Calculated properties

Q: What does r²SCAN give for an O atom (bonded to 3 Ga; 2.36 Å from the defect) at an O vacancy (charge +2; the missing O was bonded to 1 In and 2 Ga; nearest metals In at 1.9 Å, Ga at 2.0 Å, Ga at 2.6 Å, Ga at 2.7 Å and In at 3.3 Å) in a-InGaO (In:Ga = 1:5) (remark: not checked against measurements; a learned potential made the glass; includes a lasting rearrangement of the glass; without the cell's charged background, about 0.2 eV higher per unit of positive charge; with the core hole its sign may differ)?
A: The initial-state O 1s core-level binding energy shift relative to the O average in the defect-free film is 0.53 eV and the O 1s BE shift (initial state only, same atom, defective minus pristine) is 0.21 eV.

Q: What does B2GP-PLYP-D3(BJ)//ωB97X-D3(BJ) give for gaseous NbCl5(NCMe) (name: (acetonitrile)pentachloroniobium) (remark: not checked against measurements; the ion may have a lower form)?
A: The adiabatic electron affinity (AEA) with the anion as a loose complex of fragments is 2.69 eV.

Q: What does LAK ΔSCF on r²SCAN geometries give for an O atom (bonded to 4 Al at 1.79 to 2.27 Å; 3.5 Å from the defect's centre; 3.5 Å into the amorphous Al2O3 from the electrode's outer plane) at N on O's site (1.0 Å outside the electrode's outer plane) in a stack of amorphous Al2O3 layer between (110)-oriented molybdenum electrodes with an additional 6.2 oxygen atoms per square nanometre (remark: atoms' shifts narrowly missed their lab check; one small model of the interface; the stack has a lower, rebuilt form; includes a wider rearrangement of the stack; atoms move off their sites)?
A: The change in the same atom's O 1s binding energy on introducing the defect is -0.24 eV.

Task: estimate the PBEsol on HSE06 geometries result for a defect pair of substitutional tin and substitutional magnesium in diamond (carbon) (charge +2, spin 1, about C3v symmetry, nucleus: C with 4 C at 1.50 to 1.55 Å, 1.5 Å from the atom with the most spin, mean of 3 alike) (remark: probably depends on the cell's size).
Answer: ¹³C Fermi contact term a -2.92 MHz, axial component b of the carbon-13 hyperfine tensor (A∥ = a + 2b) 0.70 MHz and spin-up minus spin-down electron count in the atom's Voronoi cell 0.008 electrons

Q: What does r²SCAN on HSE06 geometries give for a defect pair of sulfur incorporated on the oxygen sublattice and magnesium incorporated on the silicon sublattice in alpha-quartz silicon(IV) oxide (space group P3221) (charge -1, spin 1/2, about C1 symmetry, nucleus: S with 1 Si at 2.08 Å and 1 Mg at 2.53 Å, part of the defect and with the most spin) (remark: the isotropic part lacks core polarization)?
A: The isotropic component of the sulfur-33 hyperfine interaction is 54.5 MHz and the b(³³S) [A∥ = a + 2b] is 72.7 MHz.

Q: What does PBEsol on r²SCAN geometries give for vacancy-assisted molybdenum migration in TiSi (titanium monosilicide) (space group Pnma) (Ti-site substitution plus Ti vacancy, b < c < a cell convention, element-rich limits at the elemental phases or spontaneous vacancy onset, ignoring other compounds) (remark: the same calculation in r2SCAN missed its lab check; diffusion in real samples may be far faster)?
A: The activation energy of diffusion with equilibrium vacancies, Ti-rich is 7.11 eV and the activation energy of diffusion with equilibrium vacancies, Si-rich is 5.40 eV.

Q: What does PBEsol on HSE06 geometries give for an O vacancy (charge 0; 0.5 Å into the amorphous SiO2 from the SiO2/HfO2 interface nearest the channel's upper face; nearest its centre are Si at 1.5 Å, O at 2.0 Å and Hf at 2.0 Å) in a stack of HfO2/SiO2 on Si(001) (remark: atoms' shifts narrowly missed their lab check; one small model of the interface)?
A: The defect-induced initial-state O 1s binding-energy shift for one atom 2.8 Å from the defect center (lower-valued of 2 site types at that distance) is -0.51 eV, the defect-induced ΔE_B(O 1s) (initial state, one atom 2.8 Å from the defect center, higher of 2 distinct values there) is -0.03 eV, the defect-induced initial-state Hf 4f CLS of a single atom at 2.8 Å from the centre of the defect is 0.45 eV, the defect-induced initial-state O 1s binding-energy shift for one atom 2.9 Å from the defect center (lower-valued of 2 site types at that distance) is -0.41 eV, the defect-induced ΔE_B(O 1s) (initial state, one atom 2.9 Å from the defect center, higher of 2 distinct values there) is 0.14 eV and the defect-induced initial-state Si 2p CLS of a single atom at 2.9 Å from the centre of the defect is 0.20 eV.

Q: What does PBE0-D3(BJ)//ωB97X-D3(BJ) give for the reactant complex of the gas-phase ligand exchange Ti(CH3CH(CH3)O)4 + SiH2Cl2 → Ti(CH3CH(CH3)O)3Cl + SiH2ClOCH(CH3)2 (S = 0) (remark: not checked against measurements)?
A: The ΔH_298 with respect to the isolated reactants is -28.7 kJ mol⁻¹.

Task: estimate the binary-encounter-Bethe (BEB) theory on G0W0 levels//ωB97X-D3(BJ) result for gaseous GeHMe2Cl (name: chlorodimethylgermane) (remark: not checked against measurements).
Answer: total cross section for ionization by electron impact at 12 eV 0.273 Å², total cross section for ionization by electron impact at 15 eV 1.84 Å², total cross section for ionization by electron impact at 20 eV 5.27 Å², total cross section for ionization by electron impact at 30 eV 9.89 Å², total cross section for ionization by electron impact at 50 eV 13.3 Å² and total cross section for ionization by electron impact at 70 eV 13.7 Å²

Q: What does RPBE//rev-vdW-DF2 give for the reaction SiH3CH3* → SiH2CH3* + H* on Si-terminated Mo3Si(110) precovered with 3.7 N(CH3)2 per nm² (1.35 nm² cell) (remark: not checked against measurements; the layer rearranges into a higher form than its reference, and a lower one may exist; the search may have missed a lower arrangement of the layer)?
A: The energy change of the surface reaction, each species adsorbed on its own is 0.02 eV.

Q: What does DD-r²SCAN give for tantalum incorporated on the gallium sublattice in β-gallium sesquioxide (space group C2/m) (Ga site surrounded by 6 O atoms averaging 2.00 Å away, m_tot(q = +2) = 0 μB, m_tot(q = +1) = 1 μB) (remark: the host also self-traps holes; such values missed their lab check)?
A: The FWHM at 0 K of the luminescence from hole capture by a centre of charge +1 is 0.58 eV.

Task: estimate the transition-state theory on HSE06-D3(BJ)//r²SCAN+rVV10 result for the reaction O-H* + O-Ti(OEt)3* → (O)2Ti(OEt)2* + EtOH (later ligand exchange; following O-H* + Ti(OEt)4 → O-Ti(OEt)3* + EtOH; the grafted Ti is bonded to one O and one OH of the surface) on anatase TiO2(001) with a terminal hydroxyl coverage of 4.7 OH/nm² (periodic surface cell, 1.28 nm²) (remark: r2SCAN+rVV10 missed its lab check on barriers; a higher saddle may lie on the way; a lower path may exist; the products lie above the transition state).
Answer: log10 of the rate coefficient for crossing the barrier, in s⁻¹, at 100 °C 5.7, log10 of the rate coefficient for crossing the barrier, in s⁻¹, at 200 °C 7.4, log10 of the rate coefficient for crossing the barrier, in s⁻¹, at 300 °C 8.5 and log10 of the rate coefficient for crossing the barrier, in s⁻¹, at 400 °C 9.3